crystal  space group  theory  inverse screening length [Å⁻¹]
chalcopyrite CdSiAs2  I-42d  a fit to the RPA's screening (on r²SCAN's bands)  1.20
geikielite (MgTiO3)  R-3  a fit to the RPA's screening (on r²SCAN's bands)  1.44